Simulation summary

compound & symmetry & case & functional & remark & result \\
\hline
elementary step SiF3* + * → SiF2* + F* on Rh(211) & - & - & harmonic transition-state theory on r2SCAN+rVV10//rev-vdW-DF2 & the same calculation in rev-vdW-DF2 missed its lab check on barriers; the slab's lower magnetic state isn't used & lg(k_fwd/s⁻¹) at 200 °C 5.3; lg(k_fwd/s⁻¹) at 300 °C 6.6; lg(k_fwd/s⁻¹) at 400 °C 7.5; common logarithm of the rate constant of the back reaction in s⁻¹ per site, at 300 °C and unit coverages 8.6 \\
aqueous conversion of [Co(C4H3O6)(H2O)3]⁻ (octahedral, quartet, ligand bound by 1 alcohol O, 1 alcohol OH and 1 carboxyl O, protonated at coordinated alcohol O) to [Co(C4H3O6)(H2O)4]⁻ (octahedral, quartet, ligand bound by 1 alcohol O and 1 alcohol OH, protonated at coordinated alcohol O) & - & balanced by liquid water; ligand, in any protonation state: L-tartrate & LC-ωPBE-D3(BJ)/SMD//B3LYP-D4 with no outer waters & not checked against measurements & ΔG°(25 °C) 18.8 kJ mol⁻¹ \\
reactant complex of the gas-phase ligand exchange Ni(EtCp)2 + AlH3 → NiH(EtCp) + AlH2(EtCp) & - & S = 1 & ωB97X-D3(BJ) & - & entropy relative to the separated reactants at 298 K and 1 bar -153.8 J/(mol K); sum of Hirshfeld charges on the atoms of the first reactant 0.28 e; total spin population on the atoms of the first reactant 1.97 \\
Ga vacancy near the interface of Al2O3 on GaN(0001) & - & 3.4 Å deep in GaN from interface 1, the Ga-polar (0001) face of GaN in contact with Al2O3, 4-fold N coordinated & r²SCAN & one site in one model; the defect moves or rebonds away from this site; includes a wider rearrangement of the stack; not converged with the cell's size; the same calculation in HSE06 missed its lab check & ε(+3/+2) − E_VBM, GaN 0.88 eV; ε(+2/-3) − E_VBM, GaN 1.28 eV \\
hydroxylated monoclinic HfO2(-111), with 2.3 terminal OH and 2.3 bridging OH per nm² & - & surface O atom (bonded to Mo of the adsorbate; accepting an H bond from O; 0.7 Å above the adsorbate-free surface's top heavy atom) beside the adsorbed product of the step O-H* + MoOCl4 → O-MoOCl3* + HCl, coverage 0.76 per nm² & PBEsol ΔSCF on r2SCAN+rVV10 geometries & its lab check passed, but had no case like this; the product may have lower forms & O 1s XPS peak position on a binding-energy scale zeroed at the adsorbate-free surface's vacuum level and calibrated with one measured line 536.05 eV; O 1s core-level shift with respect to the substrate line 0.70 eV \\
elementary step *OH → *H + *O on the Si-terminated (111) surface of NiSi2 & - & - & rev-vdW-DF2 & - & transition-state O–H bond length for the bond being broken 1.48 angstrom; magnitude of the TS imaginary frequency with the slab atoms held fixed 1235 1/cm; net adsorbate charge at the transition state from Bader analysis -1.36 e; zero-point vibrational energy correction to the forward reaction barrier -0.17 eV \\
α-Al2O3 & R-3c & nickel replacing aluminum (Ni_Al) & DD-RSH-CAM & this charge state isn't settled & Ni–O nearest-neighbour bond length for charge -2 1.98 angstrom; distance of the Ni atom from the lattice site, charge -2 0.29 angstrom \\
gas-phase reaction TiCp(OH)3 → TiCp(OH)2 + OH & - & - & a collision-limit estimate on ωB97M(2)//PBE0-D3(BJ) & not checked against measurements & upper bound on log10(k∞/s⁻¹) at 200 °C -25.5; upper bound on log10(k∞/s⁻¹) at 300 °C -17.9; upper bound on log10(k∞/s⁻¹) at 400 °C -12.6 \\